Simulation summary

Within optB88-vdW//rev-vdW-DF2, the dissociation of adsorbed CHNH into adsorbed CNH and H on Ru(101̄1) (remark: not checked against measurements) is found to have a ΔE_rxn (species adsorbed separately) of 0.04 eV.
Within rev-vdW-DF2, the reaction Mo(C6H6)* → Mo* + C6H6* on Mo(110) precovered with 4.5 CN per nm² (in-plane cell area 1.12 nm²) (remark: this method puts whole depositions too far uphill; the layer rearranges into a higher form than its reference, and a lower one may exist) is found to have a ΔE_rxn (species adsorbed separately) of 0.43 eV.
Within rev-vdW-DF2//r2SCAN+rVV10, the reaction Hf(NEtMe)4 → Hf(NEtMe)3* + NEtMe* (with further changes of bonds, opening one of the surface's Si-O bonds; Hf(NEtMe)4 = tetrakis(ethylmethylamido)hafnium) on dehydrated amorphous SiO₂ with 1.4 free OH groups per nm² and strained, exposed Si atoms (A = 1.45 nm² per cell) (remark: not checked against measurements; one patch of a glass that a learned potential made; other bonds change too; the slab has a lower form) is found to have an annealed-surface reaction energy, separated reactants to adsorbed products of -5.46 eV.